DFT results

When alpha-MoZnO4 (for T = 300 K) is calculated with r²SCAN, the lattice thermal conductivity along the a axis is 1.6 W m-1 K-1, the phonon thermal conductivity along b is 1.4 W m-1 K-1 and the κ_L along c is 1.4 W m-1 K-1. We ran r²SCAN on Mn2WTi3 (P4/mmm) and found that its AFM ordering temperature (T_N) is 993 K, its mean-field critical temperature is 1300 K, its asymptotic Curie temperature is 1140 K, its energy width of the spin-wave spectrum is 514 meV, its spin-wave velocity along the fastest direction is 32 km s⁻¹ and its slowest spin-wave velocity v_sw is 27 km s⁻¹. We ran r²SCAN on a neutral Ti vacancy in B11 TiAg (P4/nmm) (Ti-rich) (remark: ends as Ag on Ti's site beside a vacancy of Ag) and found that its formation energy is 2.22 eV. When Cd2EuI6 (R-3m) is calculated with r²SCAN+U, the Curie temperature is 7.5 K, the mean-field critical temperature is 16 K, the asymptotic Curie temperature is 16 K and the energy width of the spin-wave spectrum is 1.8 meV. When Cu3MnS4 (P-43m) is calculated with r²SCAN+SOC, the orbital magnetic moment of manganese with spins along c is -0.011 Bohr magnetons and the orbital moment of Mn for a-axis magnetisation is -0.010 Bohr magnetons. We ran r²SCAN on AlIr3Hf2 (P63/mmc) and found that its modulus of the iridium nuclear quadrupole coupling e²Qq/h is 486 MHz and its maximum iridium nuclear quadrupole resonance (NQR) frequency is 254 MHz. We ran r²SCAN on the Mössbauer signal from 197Au nuclei in AuPd14Ge (Amm2) and found that its Mössbauer quadrupole splitting of gold is 1.48 mm/s, its V_zz(Au) is 13.9 ×10²¹ V/m² and its Au quadrupolar asymmetry parameter η_Q is 0.17. We ran r²SCAN on RuRb4O5 (C2) and found that its m_e* at 9° from [10−1] is 11 m_0, its m_e* at 18° from [101] is 28 m_0 and its b-axis electron effective mass is 44 m_0. We ran r²SCAN+SOC on GaCrMo2 (Ama2) and found that its orbital magnetic moment of chromium with spins along c is -0.007 Bohr magnetons and its orbital magnetic moment of chromium with spins along the b axis is -0.004 Bohr magnetons. We ran r²SCAN with HSE06 band edges on Pb on Bi's site in TbBi2O4Br (P4/mmm) (in the growth that favours it most) and found that its midgap formation energy is 0.30 eV. We ran r²SCAN with HSE06 band edges on vanadium substituting for gallium in GaIn3N4 (Cm) (host decomposition products as atomic reservoirs) (remark: further charges may be stable; Its formation energy is below zero at every Fermi level, so either the crystal takes up this defect in bulk, or a competing phase that would limit it isn't listed) and found that its midgap formation energy is -1.09 eV. When FeLa3 (Pnma) is calculated with r²SCAN, the mean spins by Hirshfeld partitioning (Fe) is 1.75 μB. When electrons as charge carriers in La6Ge3S14 (P3) is calculated with HSE06+SOC, the thermopower S with 1e+21 carriers/cm³ at room temperature is -24 uV/K. When electrons as charge carriers in Péligot's salt (CrKO3Cl) is calculated with r²SCAN+SOC (remark: The electrons are so heavy that they may hop rather than move in bands, which the calculation assumes), the max. power factor/τ (T = 900 K) is 4.6 ×10¹⁰ W/(m K² s). We ran r²SCAN+rVV10 on the Mössbauer signal from 197Au nuclei in AuCsCl2 (P63/mmc) and found that its Mössbauer quadrupole splitting of gold is -4.36 mm/s, its V_zz(Au) is -41.1 ×10²¹ V/m² and its Au quadrupolar asymmetry parameter η_Q is 0.00. When Fe4YSi2 (Pnnm) is calculated with r²SCAN+SOC, the magnetic anisotropy energy density is 0.0069 MJ/m³ and the magnetic anisotropy energy (MAE) is 0.0011 meV per magnetic atom.